Calculated properties

Task: estimate the GLLB-SC result for potassium hexachloroniobate(V) (F-43m, no. 216) (+1.6% biaxial strain in the (001) plane).
Answer: calculated band-gap energy 3.68 eV

Task: estimate the SevenNet-l3i5 (machine-learned potential) result for Al4HfZrC5 (R3m) (-2% biaxial strain in the (11-20) plane).
Answer: strain energy E_s 11.74 meV/atom and average of the two in-plane principal stresses (tension taken as positive) -7.914 GPa

Q: What does DFT (PBE) give for La2ScAlO6 (P-6m2, no. 187)?
A: The a-axis lattice constant is 3.763 Å, the unit cell dimension c is 11.86 Å, the mass per unit volume is 5.090 g/cm^3 and the mean nearest-neighbour (NN) spacing is 2.060 Å.

Q: What does DFT (PBE) give for Cs2CuF6 (Fm-3m, no. 225) (-1% uniaxial strain along [111])?
A: The density of states N(E) averaged over approximately E_F ± 0.2 eV is 0.604 states/eV per atom, the spin polarization P close to the Fermi level is 99.99 %, the largest atomic spin magnetic moment is 0.482 Bohr magnetons, the strain energy E_s is 0.282 meV/atom and the applied uniaxial stress (σ > 0 for tension) is -0.163 GPa.

Task: estimate the DFT (PBE) result for AuMnAs (P4/nmm, no. 129) (remark: not the ground state; doubtful).
Answer: density of states N(E) averaged over approximately E_F ± 0.2 eV 0.454 states/eV per atom

Task: estimate the DFT (PBE) result for CdHg2Zn5Te8 (Pm, no. 6).
Answer: hole effective mass m_h* harmonically averaged over directions 0.182 m0

Q: What does DFT (PBEsol) give for Co4Ag5Sn3 (P3m1, no. 156)?
A: The mass per unit volume is 10.04 g/cm^3, the mean nearest-neighbour (NN) spacing is 2.594 Å, the a-axis lattice constant is 4.414 Å, the unit cell dimension c is 11.09 Å and the average distance from the Co site to its first coordination shell is 2.804 Å.

Q: What does SevenNet-0+D3(BJ) (machine-learned potential) give for CsKMgSe2 (P-4m2, no. 115) (at 4.5 GPa)?
A: The average volume per atom is 30.2 Å³/atom.